Task: estimate the a dielectric-dependent hybrid+SOC result for KNb0.75Sb0.25O3/SrHfO3 on PrScO3(001).
Answer: hole barrier from the first layer into the second 0.272 eV, calculated first layer's gap 3.094 eV and calculated second layer's gap 6.371 eV

Task: estimate the a dielectric-dependent hybrid+SOC result for a SrZr0.75Hf0.25O3/KTaO3 heterostructure, (001) orientation, at the in-plane lattice constant of SrZr0.75Hf0.25O3.
Answer: hole barrier from the first layer into the second -0.563 eV, calculated first layer's gap 6.032 eV and calculated second layer's gap 3.536 eV

Task: estimate the a dielectric-dependent hybrid+SOC result for β-Al0.5Ga1.5O3/β-Al1.25Ga0.75O3 on β-Al1.25In0.25Ga0.5O3(−201) (remark: this method failed a lab check: barrier for holes).
Answer: hole barrier from the first layer into the second 0.248 eV

Task: estimate the a dielectric-dependent hybrid+SOC result for a SrZrO3/Sr0.5Ca0.5HfO3 heterostructure, (001) orientation, at the in-plane lattice constant of LaSc0.75In0.25O3.
Answer: hole barrier from the first layer into the second -0.059 eV, calculated first layer's gap 5.913 eV and calculated second layer's gap 6.487 eV

Q: What does a dielectric-dependent hybrid+SOC give for β-Al0.25Ga1.75O3/β-Al0.25In0.25Ga1.5O3 on β-Ga2O3(001) (remark: this method failed a lab check: barrier for holes)?
A: The hole barrier from the first layer into the second is 0.000 eV.

Task: estimate the a dielectric-dependent hybrid+SOC result for a Na0.5Ag0.5TaO3/LaGaO3 heterostructure, (001) orientation, at the in-plane lattice constant of LaGaO3.
Answer: hole barrier from the first layer into the second 0.617 eV, calculated first layer's gap 3.450 eV and calculated second layer's gap 5.822 eV

Task: estimate the HSE06+SOC result for GaAs/Ge0.9375Sn0.0625 on GaAs(110).
Answer: hole barrier from the first layer into the second -0.725 eV, calculated first layer's gap 1.304 eV and calculated second layer's gap 0.483 eV

Q: What does a dielectric-dependent hybrid+SOC give for an YScO3/Ba0.5Pb0.5TiO3 heterostructure, (001) orientation, at the in-plane lattice constant of SrTiO3?
A: The hole barrier from the first layer into the second is -1.140 eV, the calculated first layer's gap is 6.835 eV and the calculated second layer's gap is 2.465 eV.